{"formula": "Cs2RbPb2Cl7", "sg": "I4/mmm", "xc": "r2SCAN shifted to the HSE06 gap + SOC", "long-wavelength refractive index": 1.87, "high-frequency dielectric constant": 3.51, "589 nm refractive index": 2.08, "long-wavelength refractive-index anisotropy": 0.037, "birefringence value (Δn) at λ = 589 nm": 0.174, "photon energy at which the direct absorption coefficient reaches 1 μm⁻¹ [eV]": 2.14}
{"formula": "MgMnCu4", "sg": "F-43m", "xc": "r²SCAN", "400–700 nm absorption cross section per volume of a sphere in water in the small-particle limit [μm²/μm³]": 20, "700–1350 nm absorption cross section per volume of a sphere in water in the small-particle limit [μm²/μm³]": 2.7}